Simulation summary

At the r²SCAN level, interfacial diffusion of S at the Cu(111)/α-Al₂O₃(0001) coincidence interface with Al termination (matched at 13:4 surface cells, rotated by 13.9°, Al2O3 strained by -4.2% and -4.2%) (remark: this method missed its lab check; an idealized interface; the cell's two interfaces act on each other across the thin layer) shows an energy of the substitutional S above the most stable state of S there of 0.18 eV. At the PBEsol level, S diffusion along the coincidence interface of Cu(111) with Al-terminated wurtzite AlN(0001) (matched at 13:9 surface cells, rotated by 13.9°, AlN strained by -2.2% and -2.2%) (remark: the same calculation in r2SCAN missed its lab check; an idealized interface) shows an energy of the substitutional S above the most stable state of S there of 0.00 eV, an energy of the pair of substitutional S and a vacancy on Cu sites above the most stable state of S there of 0.77 eV and an energy of the S interstitial or interstitialcy above the most stable state of S there of 1.49 eV.